DFT results

Crystal  Space group  Case  Theory  Remark  Result  experiment
rhombohedral B6Si  R-3m, rhombohedral  -  DFT-LDA  doubtful: it includes the strain energy of another functional's geometry  ΔEf 0.06 eV/atom  B6Si (phase not stated): formation enthalpy = -117 kJ/mol
rhombohedral SrCaPt3Zn  R3m, rhombohedral  pressurized to 15 GPa  WC  -  near-Fermi-level density of states (DOS, window half-width ≈ 0.2 eV) 0.251 states/eV per atom  -